Simulation summary

ordered Hf0.5Zr0.5O2 (P-1), substitutional calcium impurity at the hafnium site (Ca_Hf), alloy with an ordered atomic arrangement by DD-RSH-CAM (remark: this charge state isn't settled) => distance from the Ca atom to its nearest neighbour, O (charge -2) 2.20 Å, displacement of the Ca atom from the lattice site (charge -2) 0.06 Å